Mn3Pd11 [C2/m], on the lattice of Mn3Au11 / PBEsol / density of states within about 0.4 eV of the Fermi level 1.115 states/eV per atom / spin polarisation near the Fermi level 8.28 % / largest spin moment on one atom 4.072 μB
1T''-VTe2 [C2/m], +2% biaxial strain in the (010) plane / BEEF-vdW / volume 26.5 Å³ per atom
tetragonal PbSnCdSe3 [#107], on the lattice of PbSnZnSe3 / PBEsol / density of states within about 0.2 eV of the Fermi level 0.086 states/eV per atom
cubic Ba2LaSbO6 [#225], on the lattice of Ba2TbSbO6 / r2SCAN0 / theoretical smallest direct gap 7.214 eV